Computed values

Task: estimate the MACE-MPA-0 (machine-learned potential) result for Al4Rh2Fe (I4/mmm).
Answer: volume 14.4 A^3/atom